DFT results

compound; space group; method; mean first-shell distance ⟨R⟩ for the Pb site [Å]
Ge3PbC4; Pm; DFT (PBEsol); 2.855
Ge5Pb3C6; Cm; DFT (r2SCAN); 2.747